Compound & Case & Theory & Remark & Result \\
\hline
amorphous In-Zn oxide (In:Zn = 2:1) & O atom (bonded to 4 In; 3.68 Å from the defect) at an O vacancy (charge 0; the missing O was bonded to 3 In; nearest metals In at 1.6 Å, In at 2.0 Å, In at 2.4 Å, Zn at 3.1 Å and In at 3.5 Å) & LAK on r2SCAN geometries & such values missed their lab check; a learned potential made the glass & quadrupole coupling C_Q of ¹⁷O -1.38 MHz \\
amorphous 3:1:1 indium-gallium-zinc oxide & O atom (neighbours Zn at 1.91 Å (which has 4 O), Zn at 1.97 Å (3 O), In at 2.04 Å (4 O); 2.39 Å from the defect) at an O vacancy (charge 0; the missing O was bonded to 2 In and 2 Zn; nearest metals Zn at 1.6 Å, Zn at 1.8 Å, In at 1.8 Å, In at 2.5 Å and Zn at 3.7 Å) & LAK on r2SCAN geometries & such values missed their lab check; a learned potential made the glass & quadrupole coupling C_Q of ¹⁷O 4.69 MHz; field-gradient asymmetry η 0.77 \\
amorphous In-Ga-Zn oxide (In:Ga:Zn = 2:1:2) & O atom (bonded to 2 In, 1 Ga and 1 Zn; 3.46 Å from the defect) at an O vacancy holding two H (charge 0; as two H on metals; the missing O was bonded to 3 In and 1 Zn; nearest metals In at 2.0 Å, Zn at 2.1 Å, In at 2.2 Å, In at 2.3 Å and Zn at 3.6 Å) & r²SCAN & such values missed their lab check; a learned potential made the glass & quadrupole coupling C_Q of ¹⁷O -2.18 MHz; field-gradient asymmetry η 0.11 \\
amorphous Ga-Zn-O with Ga:Zn = 1:1 & O atom (bonded to 2 Ga and 2 Zn at 1.83 to 2.35 Å), defect-free, quenched sample 8 & r2SCAN with semicore states & such values missed their lab check; a learned potential made the glass & quadrupole coupling C_Q of ¹⁷O -2.75 MHz \\
amorphous In-Ga-O with In:Ga = 2:1 & O atom (bonded to 3 In; 2.72 Å from the defect) at an O vacancy with one H 4.3 Å away (charge -1; as H on metal; the missing O was bonded to 2 In and 1 Ga; the metals nearest to the vacant site are In at 1.8 Å, In at 2.0 Å, In at 2.2 Å, In at 2.3 Å and In at 3.8 Å) & HSE06 on r2SCAN geometries & such values missed their lab check; a learned potential made the glass; it may ionize in a larger cell; metals trap two of the electrons, and in HSE06 such forms are almost never as stable as charge +1 & quadrupole coupling C_Q of ¹⁷O 6.17 MHz \\
amorphous 1:4:1 indium-gallium-zinc oxide & O atom (bonded to 1 In and 3 Ga; 3.46 Å from the defect) at an O vacancy (charge +2; the missing O was bonded to 1 In and 2 Ga; nearest metals Ga at 2.6 Å, In at 2.6 Å, Ga at 2.8 Å, Ga at 3.0 Å and Ga at 3.2 Å) & LAK on r2SCAN geometries & such values missed their lab check; a learned potential made the glass; the sign means little, as η is near 1 & quadrupole coupling C_Q of ¹⁷O -3.29 MHz \\
amorphous In-Ga-O with In:Ga = 3:1 & O atom (bonded to 3 In; 1.50 Å from the defect) at an O vacancy holding two H (charge +2; as one H on metal and a hydroxyl; the missing O was bonded to 4 In; nearest metals In at 2.2 Å, In at 2.2 Å, In at 2.2 Å, In at 2.7 Å and In at 3.8 Å) & HSE06 on r2SCAN geometries & such values missed their lab check; a learned potential made the glass & quadrupole coupling C_Q of ¹⁷O 4.53 MHz \\
amorphous In-Zn-O with In:Zn = 5:1 & O atom (bonded to 3 In and 1 Zn; 2.60 Å from the defect) at an O vacancy with one H 2.8 Å away (charge -1; as H on metal; the missing O was bonded to 2 In and 1 Zn; the metals nearest to the vacant site are In at 1.8 Å, Zn at 1.9 Å, In at 2.5 Å, Zn at 2.7 Å and In at 3.6 Å) & r²SCAN & such values missed their lab check; a learned potential made the glass; it may ionize in a larger cell; metals trap two of the electrons, and in HSE06 such forms are almost never as stable as charge +1 & quadrupole coupling C_Q of ¹⁷O -1.22 MHz; field-gradient asymmetry η 0.33 \\
amorphous 4:1:1 indium-gallium-zinc oxide & O atom (bonded to 4 In; 2.76 Å from the defect) at an O vacancy holding one H (charge -1; as H on metal; the missing O was bonded to 4 In; nearest metals In at 1.6 Å, In at 2.0 Å, In at 2.3 Å, In at 2.7 Å and In at 3.8 Å) & HSE06 on r2SCAN geometries & such values missed their lab check; a learned potential made the glass; it may ionize in a larger cell; metals trap two of the electrons, and in HSE06 such forms are almost never as stable as charge +1 & quadrupole coupling C_Q of ¹⁷O 3.24 MHz \\
amorphous In-Zn-O with In:Zn = 1:3 & O atom (bonded to 2 In and 2 Zn; 2.50 Å from the defect) at an O vacancy holding two H (charge +2; as one H on metal and a hydroxyl; the missing O was bonded to 3 In and 1 Zn; nearest metals Zn at 1.7 Å, In at 2.0 Å, In at 2.6 Å, In at 3.0 Å and In at 3.6 Å) & r²SCAN & such values missed their lab check; a learned potential made the glass & quadrupole coupling C_Q of ¹⁷O -2.59 MHz; field-gradient asymmetry η 0.63 \\
amorphous 1:3:6 indium-gallium-zinc oxide & O atom (bonded to 1 Ga and 3 Zn; 3.86 Å from the defect) at interstitial H (charge -1; as H on metal; nearest metals Zn at 1.6 Å, Zn at 1.8 Å, Ga at 2.5 Å, Zn at 3.1 Å and Zn at 3.3 Å) & HSE06 on r2SCAN geometries & such values missed their lab check; a learned potential made the glass; usually not the lowest form at this charge & quadrupole coupling C_Q of ¹⁷O -1.95 MHz \\
amorphous 1:2:1 indium-gallium-zinc oxide & O atom (bonded to 3 In and 1 Ga; 3.22 Å from the defect) at an O vacancy (charge +2; the missing O was bonded to 1 In, 1 Ga and 1 Zn; nearest metals In at 2.1 Å, Zn at 2.3 Å, Ga at 2.6 Å, Ga at 3.7 Å and Ga at 3.9 Å) & LAK on r2SCAN geometries & such values missed their lab check; a learned potential made the glass & quadrupole coupling C_Q of ¹⁷O -3.34 MHz \\
amorphous In-Ga-Zn oxide (In:Ga:Zn = 1:1:4) & O atom (bonded to 1 In, 1 Ga and 2 Zn; 3.21 Å from the defect) at interstitial H (charge -1; as H on metal; nearest metals Zn at 1.6 Å, Zn at 1.7 Å, In at 2.9 Å, In at 2.9 Å and Zn at 3.0 Å) & r²SCAN & such values missed their lab check; a learned potential made the glass; usually not the lowest form at this charge & quadrupole coupling C_Q of ¹⁷O 1.88 MHz; field-gradient asymmetry η 0.58 \\
amorphous Ga-Zn-O with Ga:Zn = 5:1 & O atom (bonded to 3 Ga; 3.38 Å from the defect) at interstitial H (charge -1; as a hydroxyl; nearest metals Zn at 2.5 Å, Ga at 2.5 Å, Zn at 2.6 Å, Ga at 2.8 Å and Ga at 3.0 Å) & r²SCAN & such values missed their lab check; a learned potential made the glass; metals trap two of the electrons & quadrupole coupling C_Q of ¹⁷O 5.90 MHz; field-gradient asymmetry η 0.13 \\
amorphous 3:2:1 indium-gallium-zinc oxide & O atom (bonded to 3 In and 1 Ga; 3.59 Å from the defect) at interstitial H (charge -1; as H on metal; nearest metals In at 1.8 Å, Ga at 2.4 Å, Ga at 2.9 Å, In at 2.9 Å and Zn at 3.0 Å) & r²SCAN & such values missed their lab check; a learned potential made the glass; usually not the lowest form at this charge & quadrupole coupling C_Q of ¹⁷O 2.62 MHz; field-gradient asymmetry η 0.56 \\
amorphous form of In₂O₃ & O atom (bonded to 4 In at 2.12 to 2.36 Å), defect-free, quenched sample 7 & r2SCAN with semicore states & such values missed their lab check; a learned potential made the glass & quadrupole coupling C_Q of ¹⁷O -3.06 MHz \\